Calculated properties

W26C27 [Amm2] | r2SCAN meta-GGA | density: 15.15 g/cc | ΔE vs. competing phases: 99 meV/atom | cohesive energy: 7.86 eV atom⁻¹ | DOS at E_F: 0.10 per eV per atom